Computed values

formula  space group  case  functional  result
MnFeAu4Ga2 intermetallic  No. 123  at the lattice parameters of MnFePt4Ga2  HSE06  average DOS within approximately ±0.2 eV of the Fermi level 0.270 states/eV per atom; spin polarisation of the electronic states near the Fermi level -24.82 %; maximum site-projected spin moment 4.283 μ_B
Y2NiZn intermetallic  No. 123  -  r2SCAN-L  average DOS within approximately ±0.2 eV of the Fermi level 0.617 states/eV per atom; mean carrier speed at the Fermi energy 4.300 10⁵ m/s
Ti2InN MAX phase  -  biaxially strained by +3% in the (0001) plane, cell otherwise fixed  LDA  average DOS within approximately ±0.2 eV of the Fermi level 0.617 states/eV per atom
Pd3Cu3Au2  Cmmm  +2% biaxial strain in the (001) plane  MVS  average DOS within approximately ±0.2 eV of the Fermi level 0.363 states/eV per atom
scandium oxide (Sc6O)  No. 162  biaxially strained by -3.6% in the (0001) plane, cell otherwise fixed  r2SCAN+rVV10  average DOS within approximately ±0.2 eV of the Fermi level 1.396 states/eV per atom
CsRbIrCl4Br2  No. 119  under biaxial strain of +2.4% in the (001) plane  r2SCAN  average DOS within approximately ±0.2 eV of the Fermi level 0.586 states/eV per atom; spin polarisation of the electronic states near the Fermi level -95.24 %; maximum site-projected spin moment 0.561 μ_B; energy relative to the unstrained structure 1.527 meV/atom; ⟨σ_∥⟩ (tension positive) 0.380 GPa
ZrScB4  P6/mmm  -  BEEF-vdW  average DOS within approximately ±0.2 eV of the Fermi level 0.244 states/eV per atom
Zr3Co2Cu intermetallic  No. 123  -  vdW-DF-cx  average DOS within approximately ±0.2 eV of the Fermi level 0.984 states/eV per atom